DFT results

We ran ωB97M-V/SMD//B3LYP-D4 on the second transition state in the aqueous cleavage of the Si-H bond of SiF3-H by HF with H3O⁺ (3 further explicit waters, etchant at 1 mol/L, its parts already together, associative path; at this point: Si-H breaks and H transfer) and found that its Si–H(leaving group) Wiberg bond index is 0.37, its intrinsic atomic orbital partial charge on the central silicon atom is 1.94 e and its leaving H atom charge (IAO) is -0.22 e.

We ran ωB97M-V/SMD//B3LYP-D4 on the first transition state in the aqueous cleavage of the Si-H bond of SiH3-H by NH2O⁻ (3 further explicit waters, etchant at 1 mol/L, associative path; at this point: Si-O forms and H transfer) and found that its Si–H(leaving group) Wiberg bond index is 0.92, its intrinsic atomic orbital partial charge on the central silicon atom is 0.62 e, its leaving H atom charge (IAO) is -0.18 e and its bond order (Wiberg) of the nascent Si–O bond is 0.18.

We ran ωB97M-V/SMD//B3LYP-D4 on the first transition state in the aqueous cleavage of the Si-H bond of Si(SiH3)3-H (a cluster model of silicon) by HF2⁻ (6 further explicit waters, etchant at 1 mol/L, associative path; at this point: Si-F forms) and found that its Si–H(leaving group) Wiberg bond index is 0.93, its intrinsic atomic orbital partial charge on the central silicon atom is 0.24 e, its leaving H atom charge (IAO) is -0.13 e and its bond order (Wiberg) of the nascent Si–F bond is 0.17.

When the first transition state in the aqueous cleavage of the Si-H bond of SiF3-H by water (helped by H3PO4) (3 further explicit waters, etchant at 1 mol/L, associative path; at this point: Si-O forms and H transfer) is calculated with ωB97M-V/SMD//B3LYP-D4, the Si–H(leaving group) Wiberg bond index is 0.86, the intrinsic atomic orbital partial charge on the central silicon atom is 1.81 e, the leaving H atom charge (IAO) is -0.19 e and the bond order (Wiberg) of the nascent Si–O bond is 0.22.

We ran ωB97M-V/SMD//B3LYP-D4 on the intermediate in the aqueous cleavage of the Si-H bond of Si(GeH3)3-H (a cluster model of SiGe) by HF2⁻ with NH4⁺ (3 further explicit waters, etchant at 1 mol/L, its parts already together, associative path; at this point: adduct) and found that its Si–H(leaving group) Wiberg bond index is 0.90, its intrinsic atomic orbital partial charge on the central silicon atom is 0.48 e, its leaving H atom charge (IAO) is -0.15 e and its Wiberg bond order (WBO) of the new silicon–fluorine bond is 0.29.

When the second transition state in the aqueous cleavage of the Si-H bond of Si(OH)3-H by F⁻ with NH4⁺ (3 further explicit waters, etchant at 1 mol/L, its parts already together, associative path; at this point: Si-H breaks and H transfer) is calculated with ωB97M-V/SMD//B3LYP-D4, the Si–H(leaving group) Wiberg bond index is 0.26, the intrinsic atomic orbital partial charge on the central silicon atom is 1.88 e and the leaving H atom charge (IAO) is -0.28 e.

We ran ωB97M-V/SMD//B3LYP-D4 on the intermediate in the aqueous oxidation of the Si-H bond of Si(OSiH3)(SiH3)2-H (a cluster model of silicon's native oxide) by H2O2 with HF (3 further explicit waters, etchant at 1 mol/L, its parts already together, multistep oxidation; at this point: adduct) and found that its Si–H(leaving group) Wiberg bond index is 0.91, its intrinsic atomic orbital partial charge on the central silicon atom is 0.67 e and its leaving H atom charge (IAO) is -0.15 e.

We ran ωB97M-V/SMD//B3LYP-D4 on the first transition state in the aqueous cleavage of the Si-H bond of Si(GeH3)3-H (a cluster model of SiGe) by F⁻ with NH4⁺ (3 further explicit waters, etchant at 1 mol/L, its parts already together, associative path; at this point: Si-F forms) and found that its Si–H(leaving group) Wiberg bond index is 0.82, its intrinsic atomic orbital partial charge on the central silicon atom is 0.26 e, its leaving H atom charge (IAO) is -0.23 e and its bond order (Wiberg) of the nascent Si–F bond is 0.14.